1. Sn-doped Σ13 (431)[-111] symmetric tilt grain boundary in bcc Mo, one impurity atom per 1.01 nm²: PBEsol (remark: only its sign in r2SCAN was checked against measurements) ΔW_sep per solute atom (Rice-Wang), as-cleaved solute site, negative for embrittlement -1.60 eV